Calculated properties

crystal, symmetry, functional, result
alpha-Ca(BH4)2, Fddd, DFT-HSE06, calculated band-gap energy 6.29 eV
monoclinic La₂NbN₃, C2/c, DFT-r2SCAN, N 2p orbital occupancy per atom 4.0; centre of gravity of the occupied N 2p states with respect to the Fermi energy -3.81 eV
KCdPuBr6, P-31c, r²SCAN+U, formation energy from the elements -1.68 eV/atom
C9H14Br5Cu2N, P-1, r²SCAN+rVV10, N 2p orbital occupancy per atom 2.4; DOS-weighted average of E − E_VBM over occupied N 2p states -6.83 eV; H 1s orbital occupancy per atom 0.6; DOS-weighted average of E − E_VBM over occupied H 1s states -5.77 eV; Cu 3d orbital occupancy per atom 9.5; DOS-weighted average of E − E_VBM over occupied Cu 3d states -2.17 eV
monoclinic Y₆CTe₅, C2/m, r²SCAN+rVV10, DOS at the Fermi level 0.56 per eV per atom
tetragonal TiRu₄Al₃, I4/mmm, DFT-r2SCAN, formation energy from the elements -0.79 eV/atom
Ca2Co5C4, Fmmm, DFT-r2SCAN, Co–C nearest-neighbor distance 1.93 Å; Ca–C nearest-neighbor distance 2.64 Å
TlIn2PuI6, R3, r²SCAN+U, absolute local spin moment on Pu including SOC 4.76 μB; net spin moment with SOC 4.86 μB per formula unit